Computed values

* amorphous In-Ga mixed oxide with a molar In-to-Ga ratio of 1:5, O atom (bonded to 1 In and 2 Ga; 3.66 Å from the defect) at an O vacancy (charge 0; the missing O was bonded to 1 In and 2 Ga; nearest metals Ga at 1.5 Å, Ga at 1.7 Å, In at 2.2 Å, Ga at 3.5 Å and Ga at 3.6 Å): DFT (r2SCAN) (remark: not checked against measurements; a learned potential made the glass; with the core hole its sign may differ) initial-state chemical shift of the O 1s binding energy from its mean in the defect-free film -0.26 eV, ΔEB(O 1s, initial state) with respect to the same site in the defect-free cell 0.00 eV
* amorphous In-Zn oxide (In:Zn = 5:1), O atom (bonded to 3 In; to 4 In without the defect; 2.29 Å from the defect) at an O vacancy (charge +2; the missing O was bonded to 4 In; nearest metals In at 2.4 Å, In at 2.4 Å, In at 2.6 Å, In at 2.7 Å and In at 3.6 Å): DFT (r2SCAN) (remark: not checked against measurements; a learned potential made the glass; without the cell's charged background, about 0.2 eV higher per unit of positive charge; with the core hole its sign may differ) initial-state chemical shift of the O 1s binding energy from its mean in the defect-free film -0.03 eV, ΔEB(O 1s, initial state) with respect to the same site in the defect-free cell 0.27 eV
* amorphous In-Ga mixed oxide with a molar In-to-Ga ratio of 2:1, O atom (bonded to 4 In; 3.12 Å from the defect) at an O vacancy holding one H (charge +1; as H on metal; the missing O was bonded to 2 In and 1 Ga; nearest metals In at 1.9 Å, Ga at 2.0 Å, In at 2.5 Å, In at 3.4 Å and In at 3.4 Å): DFT (r2SCAN) (remark: not checked against measurements; a learned potential made the glass; without the cell's charged background, about 0.2 eV higher per unit of positive charge; with the core hole its sign may differ) initial-state chemical shift of the O 1s binding energy from its mean in the defect-free film 0.53 eV, ΔEB(O 1s, initial state) with respect to the same site in the defect-free cell 0.06 eV
* a-InGaZnO (In:Ga:Zn = 1:2:1), O atom (bonded to 1 In and 2 Ga; 2.91 Å from the defect) at an O vacancy (charge 0; the missing O was bonded to 2 Ga and 1 Zn; nearest metals Ga at 1.6 Å, Ga at 1.9 Å, Zn at 2.6 Å, Ga at 3.0 Å and Ga at 3.1 Å): DFT (r2SCAN) (remark: not checked against measurements; a learned potential made the glass; with the core hole its sign may differ) initial-state chemical shift of the O 1s binding energy from its mean in the defect-free film -0.20 eV, ΔEB(O 1s, initial state) with respect to the same site in the defect-free cell 0.02 eV